Computed values

Formula & Space group & Case & Method & Result \\
\hline
tetragonal Mg6CrNiO8 & P4/mmm & V_O[0] (next to 1 Cr, 4 Mg and 1 Ni), relative to the pure elements, supercell of 32 atoms & r²SCAN & formation enthalpy 5.91 eV \\
tetragonal ScPtAg & P4/nmm & - & r2SCAN+SOC & DOS within ~0.4 eV of EF 0.493 states/eV per atom \\